amorphous InGaZnO4 of low density (5.24 g/cm³), O atom (neighbours Ga at 1.82 Å (which has 3 O), Ga at 1.94 Å (5 O), In at 2.08 Å (6 O); 2.68 Å from the defect) at interstitial H (charge -1; as H on metal; nearest metals Ga at 1.6 Å, Zn at 1.7 Å, In at 3.3 Å, Ga at 3.4 Å and In at 3.4 Å)
functional: HSE06 on r2SCAN geometries
remark: such values missed their lab check; a learned potential made the glass; usually not the lowest form at this charge
quadrupole coupling C_Q of ¹⁷O: 4.26 MHz
field-gradient asymmetry η: 0.79

Gd-doped, O-deficient anatase TiO2 (2 Gd_Ti + 1 V_O in 8 f.u.), lowest in energy of the arrangements tried, cell shape and volume relaxed, space group P1, parent anatase cell axes with a ≤ b
functional: PBEsol on r2SCAN+rVV10 geometries
remark: this method missed its lab check; the anatase cell is probably only metastable; the anatase cell is partly reconstructed
optical permittivity along a: 5.52
optical permittivity along b: 5.49
optical permittivity along c: 5.73

3C-SiC (space group F-43m), interstitial Mg, charge +2, no free-carrier scattering, 1e20 defects/cm³
functional: PBEsol (partly with r2SCAN force constants) + T-matrix and Boltzmann transport
remark: the same calculation in r2SCAN missed its lab check on dopants that give free carriers; the defect's scattering is probably a little low; may not be converged in the phonon mesh
lattice thermal conductivity at 200 K: 411 W/(m K)
lattice thermal conductivity at 400 K: 191 W/(m K)
lattice thermal conductivity at 600 K: 129 W/(m K)

gas-phase dissociative ionization e⁻ + TaCl3(NEtMe) → TaCl3 + NEtMe⁺ (rearranged) + 2 e⁻
functional: ωB97M-V//ωB97X-D3(BJ)
remark: not checked against measurements; a ground state's spin is unsure; spin-contaminated
thermochemical threshold energy at 0 K: 8.92 eV

clean (100)-oriented TiN surface, (2,4-dimethylpentadienyl)(ethylcyclopentadienyl)ruthenium adsorbed on a full inhibitor layer of aniline (bound by aniline → C6H6N* + ½ H2; 4.5 per nm²), supercell area 1.78 nm², p_gas = 10 Pa
functional: transition-state theory on optB88-vdW//r2SCAN+rVV10
remark: not checked against measurements; its electronic state is in doubt; with estimated vibrations
log10 of the equilibrium fractional coverage by the intact molecule, ignoring reactions (250 °C): -9.1

dissociative electron capture by gaseous InCl3(NH3) to form the InCl3⁻ anion and neutral NH3
functional: PBE0-D3(BJ)//ωB97X-D3(BJ)
remark: not checked against measurements
thermochemical threshold energy at 0 K: -1.22 eV

N2H4 on Br-precovered Mo(110) (3.6 Br/nm²), simulation cell of 1.12 nm² in the surface plane
functional: RPBE//rev-vdW-DF2
remark: the same calculation in rev-vdW-DF2 missed its lab check on clean surfaces
adsorption energy (negative if bound): -0.82 eV
change in adsorption energy from the clean surface (positive if weaker): 0.09 eV

α-quartz SiO2, Ga_Si–P_Si complex, charge -1, spin 1/2, about C1 symmetry, nucleus: Si with 4 O at 1.61 to 1.62 Å, 3.03 Å from the atom with the most spin
functional: PBEsol on HSE06 geometries
remark: this charge is never the stable one
net spin on the atom (in its Voronoi cell): 0.006 electrons

Ir2Si-terminated MnP-type IrSi(101) / 7 atomic planes of N-terminated rock-salt TiN(111) / Ir2Si-terminated MnP-type IrSi(101) junction, lowest layer named first, shared in-plane supercell holding 4:14:4 surface cells, peak strain 1.5%, angle between close-packed rows across the lower interface 9°, across the upper 9°, metal on both sides oriented alike
functional: DFT (r2SCAN)
remark: an idealized interface
net Bader charge per area of the lower IrSi: 7.5 e/nm²
net Bader charge per area of the TiN: -13.6 e/nm²
net Bader charge per area of the upper IrSi: 6.1 e/nm²

reaction of [Fe(H2O)6]³⁺ with CH5N in water to yield [Fe(CH5N)(H2O)5]³⁺ and H2O, ligand, in any protonation state: methylamine
functional: ωB97M-V/SMD//B3LYP-D4 with 12 explicit outer waters
remark: this method missed its lab check; the method's mean absolute error on like measurements is 1.8 log units
log10 of the binding constant at 25 °C: 2.6
standard Gibbs energy of reaction at 25 °C: -14.8 kJ/mol

wurtzite GaN (space group P6_3mc), v_Ga center, total spin moment of 2 μB in the -1 charge state and 1 μB in the -2 charge state
functional: hybrid DFT (HSE06)
remark: such energies were too low in their lab check
vertical emission energy if radiative (electron capture at charge -1): 0.81 eV
vertical photoionization energy (electron release from charge -2): 1.91 eV
vertical emission energy if radiative (hole capture at charge -2): 1.31 eV
vertical photoionization energy (hole release from charge -1): 2.40 eV

dissociation step *RuO(C2H4)F3 → *RuOF3 + *C2H4 on the (0001) facet of Ru
functional: harmonic transition-state theory on r2SCAN+rVV10//rev-vdW-DF2
remark: the same calculation in rev-vdW-DF2 missed its lab check on barriers; only an estimate, as no saddle converged; further bonds break past the saddle
log10 of the forward rate constant in s⁻¹ (200 °C): 9.5
log10 of the forward rate constant in s⁻¹ (300 °C): 10.2
log10 of the forward rate constant in s⁻¹ (400 °C): 10.6
log10 of the backward rate constant in s⁻¹ (300 °C, per site at unit coverages): 5.3

a Si dangling bond (backed by one Ge, one O and one Si) near the interface of HfO2/SiO2 on Si0.75Ge0.25(001) strained to Si, 0.6 Å into the Si0.75Ge0.25 from interface 1, the upper (001) face of Si0.75Ge0.25 against SiO2, total charge 0, reaction: Si-H + H2O → Si-OH + H2
functional: HISS
remark: one path at one site in one model; the products have a lower arrangement; not checked against measurements
reverse barrier: 1.67 eV

the gas-phase dissociative ionization e⁻ + CClBrI2 → CClBrI + I⁺ + 2 e⁻
functional: PBE0-D3(BJ)//ωB97X-D3(BJ)
thermochemical threshold energy at 0 K: 11.89 eV

cyclo[CH(SiCl)CHCHCHCH] adsorbate on C54-structured TiSi2(111) with Si termination
functional: rev-vdW-DF2
remark: some starts fell apart, so it may be short-lived
shortest bond from adsorbate Si to surface Ti: 2.47 Å
shortest bond from adsorbate Si to surface Si: 2.54 Å
Cl-Si bond length within the adsorbate: 2.12 Å
Si-C bond length within the adsorbate: 1.97 Å
longest C-C bond length within the adsorbate: 1.48 Å

an isolated pair of neutral Ne and Xe atoms, lowest electronic state found, head-on collision, by centre-of-mass energy
functional: scalar-relativistic PBE0
remark: the same calculation in r2SCAN missed its lab check on noble gases' repulsion below 80 eV
distance of closest approach (at 1 eV): 2.352 Å
distance of closest approach (at 3 eV): 2.030 Å
distance of closest approach (at 10 eV): 1.649 Å
distance of closest approach (at 30 eV): 1.295 Å
distance of closest approach (at 100 eV): 0.989 Å
distance of closest approach (at 300 eV): 0.753 Å

amorphous InGaZnO_x (In/Ga/Zn molar ratio 3/1/2), O atom (of a hydroxyl; neighbours In at 2.16 Å (which has 6 O), In at 2.17 Å (6 O), Zn at 2.25 Å (5 O); H at 0.981 Å; 0.98 Å from the defect) at interstitial H (charge -1; as a hydroxyl; nearest metals Zn at 2.2 Å, In at 2.5 Å, In at 2.7 Å, Ga at 3.3 Å and Ga at 3.3 Å)
functional: DFT (r2SCAN)
remark: such values missed their lab check; a learned potential made the glass; the structure isn't a minimum in HSE06; it may ionize in a larger cell; metals trap two of the electrons, and in HSE06 such forms are almost never as stable as charge +1; includes a lasting rearrangement of the glass
quadrupole coupling C_Q of ¹⁷O: -5.42 MHz
field-gradient asymmetry η: 0.67

gas-phase reaction Ge(GeH3)Cl3 → GeCl3 + GeH3
functional: ωB97M(2)//PBE0-D3(BJ)
bond dissociation enthalpy at 298 K: 286.9 kJ/mol

Cr on B's site in free-standing monolayer h-BN
functional: rev-vdW-DF2
remark: the conduction band edge is a weakly bound state; such values missed their lab check
transition level below conduction band (+1/0): 4.50 eV
transition level below conduction band (0/-1): 0.13 eV

As2Se3 (space group C2/m), Si_Se center, 4i Wyckoff site, 3 As neighbours, mean distance 2.64 Å, most favourable growth conditions, Δμ_Si = -1.1 eV and Δμ_Se = -0.2 eV relative to the elemental phases
functional: r2SCAN+rVV10 with HSE06 band edges
remark: not checked against measurements
formation energy with Fermi level at valence band top (charge 0): 2.46 eV
formation energy with Fermi level at valence band top (charge -1): 3.15 eV
formation energy with Fermi level at valence band top (charge -2): 3.27 eV
formation energy with Fermi level in mid gap: 2.21 eV

amorphous In-Zn oxide (In:Zn = 1:5), Zn atom (bonded to 5 O; to 4 O without the defect; 2.44 Å from the defect) at interstitial H (charge +1; as a hydroxyl; nearest metals Zn at 2.4 Å, Zn at 2.4 Å, Zn at 2.4 Å, Zn at 2.5 Å and Zn at 2.5 Å)
functional: HSE06 on r2SCAN geometries
remark: such values missed their lab check; a learned potential made the glass
quadrupole coupling C_Q of ⁶⁷Zn: 20.4 MHz

cleavage of the Si–H bond in the silicon cluster model Si(SiH3)2(OH)–H by HF in aqueous solution, 3 additional explicit H₂O, etchant at 1 mol L⁻¹, associative reaction path
functional: B3LYP-D4/C-PCM
remark: this method missed its lab check
Gibbs energy rise at 25 °C (between the two points that set ωB97M-V's barrier): 75.8 kJ/mol

gaseous Ni(tmeda)(CH3O)Cl, tmeda: tetramethylethylenediamine
functional: ωB97M-V//ωB97X-D3(BJ)
ground-state spin multiplicity: 3

amorphous HfO2 with 6.7 OH per nm², reaction O-H* + Ru(EtCp)2 → O-Ru(EtCp)* + EtCpH (Ru(EtCp)2 = bis(ethylcyclopentadienyl)ruthenium) at a full inhibitor layer of acetylacetone (enol) (bound by Hacac + OH* → C5H7O2* + H2O; 3.3 per nm²), less one molecule per cell,, 1.19 nm² cell, gas at 10 Pa
functional: transition-state theory on rev-vdW-DF2//r2SCAN+rVV10
remark: not checked against measurements; a higher saddle may lie on the way; crowded by its periodic images; from a constrained structure, not a true saddle; one patch of a glass that a learned potential made; the separated products may be too high; with estimated vibrations
log10 of the net rate per site in s⁻¹, ignoring competing reactions (150 °C): -31.8
log10 of the net rate per site in s⁻¹, ignoring competing reactions (250 °C): -26.1
log10 of the net rate per site in s⁻¹, ignoring competing reactions (350 °C): -22.2

SiF2 on Si-terminated NbSi2(10-12)
functional: r2SCAN+rVV10//rev-vdW-DF2
remark: the same calculation in rev-vdW-DF2 missed its lab check on binding energies
harmonic free energy of adsorption at 10 Pa (200 °C): -0.89 eV
harmonic free energy of adsorption at 10 Pa (300 °C): -0.65 eV
harmonic free energy of adsorption at 10 Pa (400 °C): -0.41 eV

m-Hf0.5Zr0.5O2 (110) slab in vacuum (P21/c, 8 cation layers), Hf/Zr alternating plane by plane, after adsorption of 3 H2O per side per 38 Å² cell
functional: PBEsol on r2SCAN+rVV10 geometries
remark: not checked against measurements; sensitive to the arrangement of H
magnitude of the difference between its faces' vacuum levels: 0.10 eV

[Ti(PO4)(OH)3(H2O)]2- in aqueous media, distorted octahedral, singlet, ligand bound by 2 phosphoryl O; ligand, in any protonation state: phosphate
functional: ωB97M-V/SMD//B3LYP-D4 with no outer waters
lowest Wiberg bond order from Ti to the ligand's phosphoryl O: 0.48
highest Wiberg bond order from Ti to the ligand's phosphoryl O: 0.59
lowest Wiberg bond order from Ti to hydroxide: 0.86
highest Wiberg bond order from Ti to hydroxide: 0.92
Wiberg bond order from Ti to water: 0.18

polar orthorhombic (Pca21) HfO2 with Y on 6.25% of the cation sites and compensating vacancies on 1.56% of the O sites, with the dopants filling adjacent cation planes in turn, normal to the polar phase's b axis, stress-free, Hf30Y2O63 cell, lowest unconstrained path found for polarization reversal in 32 formula units
functional: r2SCAN+rVV10
volume per cation site (at the transition state): 33.36 Å³
theoretical band gap (at the transition state): 4.41 eV

cubic In2O3, Rh_In center, at the 8a Wyckoff position with 6 O nearest neighbours, average distance 2.18 Å
functional: hybrid DFT (HSE06)
emission width at 300 K (hole capture at charge 0): 0.52 eV

Si(100)-(2×1), with one OH and one H on each dimer, and every OH on the same side of the row, O atom (in C3H6O2; bonded to H and C) of reacted EtCOOH (inserted into a surface Si-Si bond), coverage 0.85 per nm²
functional: r2SCAN on r2SCAN+rVV10 geometries
remark: other products may be lower
Bader charge of O (ground state): -1.23 e
Bader charge of O (with the core hole, counting its charge): -0.81 e
adsorbate's gain of Bader electrons with the core hole (which overstates the charge transfer): 0.28

dipolar dissociation (DD) channel e⁻ + ZrF(OH) → [OH]⁻ + [ZrF]⁺ + e⁻ (gas phase)
functional: CCSD(T)//ωB97X-D3(BJ)
remark: not checked against measurements; a ground state's spin is unsure
thermochemical threshold energy at 0 K: 10.51 eV

NiAl(110) (clean surface), O atom (bonded to C and Si) of intact adsorbed Si(OEt)4, areal coverage of 1.08 per square nanometer
functional: RPBE ΔSCF on r2SCAN+rVV10 geometries
remark: its lab check passed, but had no case like this; partly dissociated, with a bond stretched by over 18%; the hole is probably overscreened in this small cell
core-level O 1s binding energy (from the Fermi level, calibrated to one measured line): 532.12 eV